formula; system; theory; remark; result
low-cristobalite SiO₂(101) with 4.9 single silanol groups per square nanometre; "reaction O-SiMe2(NMe2)* + N2H4 → O-SiMe2(NHNH2)* + HNMe2 (co-reactant's ligand exchange; following O-H* + SiMe2(NMe2)2 → O-SiMe2(NMe2)* + HNMe2; the grafted Si is bonded to one O of the surface), lateral cell area of 1.63 nm²"; r2SCAN+rVV10; not checked against measurements; "adsorption energy before reaction (negative if bound) -0.88 eV; reaction energy (from the separated reactants to the separated products) 0.24 eV; reaction energy (from the separated reactants to the separated products, at the best site found) -0.11 eV; reaction energy (from the separated reactants to the adsorbed products, before desorption) -0.15 eV; desorption energy of the gaseous product 0.38 eV"
Si(111):Cl; reaction SiCl2(g) + Cl* → SiCl3* (insertion in a surface bond) at a surface Si atom, lateral cell area of 1.15 nm²; HSE06-D3(BJ)//r2SCAN+rVV10 with a ωB97M-V cluster correction; not checked against measurements; "adsorption energy before reaction (negative if bound) -0.34 eV; reaction energy (from the separated reactants to the product) -0.67 eV"